Simulation summary

r2SCAN+rVV10 predicts that the VN/Al0.86B0.14N/VN stack in short circuit ((0001)-oriented wurtzite film, N-terminated (111) electrodes) (8 cation planes thick, ordered alloy with zigzag chains of the rarer cation, rock-salt VN strained to fit the film, single domain, at the interface that the polarization points away from) (remark: not checked against measurements; an electrode reconstructed; an interface reacted) has a N_contacts/A for N(film)–V(electrode) of 10.8 per nm², a min. contact length (film N to electrode V) of 1.73 Å, an avg. contact length, film N to electrode V of 2.10 Å, a N_contacts/A for B(film)–V(electrode) of 1.8 per nm², a min. contact length (film B to electrode V) of 2.35 Å and an avg. contact length, film B to electrode V of 2.35 Å.